Simulation summary

Compound  Space group  System  Theory  Remark  Enthalpy relative to the Pm-3m phase [meV per atom]
SrSnO3  Cmcm, No. 63  at p = 7.5 GPa  MACE-MPA-0 (machine-learned potential)  -  -45.88
PbSnO3  P4mm, No. 99  at p = 4 GPa  DFT-PBEsol  -  -15.41
YAlS3  P63/mmc, No. 194  at p = 2.5 GPa  SCAN  doubtful: it includes the strain energy of another functional's geometry  -389.5